First-principles data

- amorphous SiO2 with 4.1 OH groups/nm², C atom (in a molecule with no bond to the surface; bonded to 2 H and 2 C; one of 2 alike) of intact adsorbed (benzene)(1,3-cyclohexadiene)ruthenium, at a coverage of 0.69/nm²: HSE06 ΔSCF on r2SCAN+rVV10 geometries (remark: not checked against measurements; one small patch, and a learned potential made the glass; the surface is metastable, as it has a lower form) core-level C 1s binding-energy shift (relative to C bonded to 2 H and 2 C in gaseous Ru(C6H6)(chd)) 0.00 eV